* alpha-aluminium oxide, interstitial Pt atom, charge -1, spin 1/2, about C1 symmetry, nucleus: Pt with 3 O at 2.15 to 2.24 Å and 4 Al at 2.29 to 2.31 Å, part of the defect and with the most spin: HSE (remark: transition-metal guests' couplings missed their lab check; this charge is never the stable one) principal ¹⁹⁵Pt hyperfine value (smallest in size) 18620 MHz, principal ¹⁹⁵Pt hyperfine value (middle in size) 18642 MHz, principal ¹⁹⁵Pt hyperfine value (largest in size) 18902 MHz, core-polarization part of the isotropic ¹⁹⁵Pt hyperfine coupling 74.7 MHz